Computed values

We ran r²SCAN on an O vacancy with added N near the interface of HfO2/SiO2 on Si(001) (0.1 Å into the amorphous SiO2 from interface 1, the upper (001) face of Si against SiO2) (remark: one site in one model; shallow levels aren't counted) and found that its q(E_F = E_VBM), Si is 0.00 e and its defect charge state with the Fermi level at the Si conduction band edge is -1 e.
We ran HISS on a Si dangling bond (backed by three Si, a model of the Pb1 centre) with Al in place of the Si near the interface of Si4O5N2 on Si(001) (1.1 Å into the Si from interface 2) (remark: one site in one model; shallow levels aren't counted) and found that its q(E_F = E_VBM), Si is 2 e and its defect charge state with the Fermi level at the Si conduction band edge is 0.00 e.
When a Si vacancy near the interface of SiO2 on Si(111) (8.0 Å into the Si from interface 1, at a site bonded to 4 Si) is calculated with r²SCAN (remark: one site in one model; shallow levels aren't counted; a nearby site is lower; a lower state of another sort isn't counted), the q(E_F = E_VBM), Si is 0.00 e and the defect charge state with the Fermi level at the Si conduction band edge is -2 e.